Computed values

Compound & Symmetry & Method & Volumetric mass density [g/cm³] & Formation energy ΔE_cp relative to the most competing phases [meV per atom] \\
\hline
Sc2CoO4 & Pnma & r2SCAN+U & 4.48 & 152 \\